{"formula": "monoclinic W3Zr2B3", "sg": "P21/m, no. 11", "xc": "r2SCAN", "ρ [g/cm³]": 12.11, "decomposition energy ΔEd (compound minus competing phases) [meV/atom]": 91, "atomisation energy per atom [eV atom⁻¹]": 7.26, "electronic density of states at the Fermi level N(EF) [per eV per atom]": 0.25}
{"formula": "Cs3Ba2Be3F13", "sg": "P63/m", "xc": "r2SCAN", "cell volume per atom [Å³/atom]": 17.2}
{"formula": "triclinic Cs2MnGaO8H4", "sg": "P1, no. 1", "case": "non-spin-polarized", "xc": "r²SCAN+rVV10", "cell volume per atom [Å³/atom]": 15.0}
{"formula": "tetragonal In4C", "sg": "I4/mmm, no. 139", "xc": "r2SCAN", "cell volume per atom [Å³/atom]": 25.9}